{"compound": "a P vacancy near the interface of pseudomorphic In0.5Ga0.5P on GaAs(001)", "system": "3.5 Å into the In0.5Ga0.5P from interface 1, at a site bonded to 2 Ga + 2 In", "method": "r²SCAN", "remark": "one site in one model; shallow levels aren't counted", "stable charge with the Fermi level at the VBM of GaAs [e]": 1, "stable charge with the Fermi level at the CBM of GaAs [e]": -1}